At the an independent-particle absorption spectrum (r2SCAN+rVV10, shifted to HSE06's gap) level, K<sub>2</sub>Na<sub>2</sub>SrP<sub>2</sub> (R-3m, rhombohedral) shows a photovoltaic efficiency limit for an absorber thickness of 50 nm of 15.6 %, a double refraction for 589 nm light of 0.039, an index of refraction at 589 nm of 3.13 and a computed blueshift of the optical absorption onset from the electronic band gap of 0.14 eV.
According to r2SCAN with independent particles and HSE06's gap, KCuTiTe<sub>3</sub> (C222<sub>1</sub>, orthorhombic) has a photovoltaic efficiency limit for an absorber thickness of 50 nm of 16.6 %.